DFT results

Q: What does DFT (PBEsol) give for TiCrC$_2$ [R-3m]?
A: The modulus of rigidity is 213 GPa and the Young's modulus is 520 GPa.

Q: What does HSE06 hybrid DFT give for Na2Sr3P4 [P21/c]?
A: The calculated minimum direct energy gap is 1.93 eV.

Q: What does HSE06 hybrid DFT give for Mg2Si5N8 [Cc]?
A: The maximum directional lattice thermal conductivity κ$_{lat}$ at room temperature (BTE with HSE06 force constants) is 13.51 W/m·K.

Q: What does HSE06 hybrid DFT give for Cd$_2$TeSe [R3m]?
A: The calculated energy gap is 1.06 eV.

Task: estimate the derived from AMSET without the carriers' screening of phonons (r²SCAN's bands fitted to HSE06's, with spin-orbit coupling), and from the phonons' Boltzmann equation (r²SCAN) result for LaAgOSe [P4/nmm].
Answer: maximum p-type thermoelectric figure of merit at 900 K (κ$_L$ scaled from 300 K) 0.454

Task: estimate the r2SCAN meta-GGA result for Sr$_3$Ni$_4$Cu$_2$P$_6$ [Immm].
Answer: cell volume per atom 16.6 Å^3/atom

Task: estimate the strained cells' levels (r²SCAN, without spin-orbit coupling) result for La3CuGeSe7 [P63].
Answer: deformation potential constant E$_1$ for electrons 1.3 eV

Task: estimate the r2SCAN meta-GGA result for barium hexaselenohypodiphosphate (Ba$_2$P$_2$Se$_6$) [P2$_1$/c].
Answer: net spin moment 0.00 μB/atom

Q: What does perturbation theory (r²SCAN) give for lithium magnesium germanate (Li$_2$MgGeO$_4$) [Pc]?
A: The high-frequency dielectric constant ε$_∞$ used in the AMSET calculation is 2.8.

Task: estimate the r²SCAN+rVV10 result for MgBeS2 [I-42d].
Answer: B$_0$ 77 GPa

Task: estimate the HSE06 hybrid DFT result for ErMoO$_4$Br [P-1].
Answer: ρ 5.49 g/cm³ and energy above the lowest-energy combination of other phases -7 meV/atom

Q: What does Boltzmann equation in r²SCAN give for CaGd$_2$O$_4$ [Fd-3m]?
A: The average frequency-normalised phonon broadening at room temperature at the r2SCAN level is 2.0 %.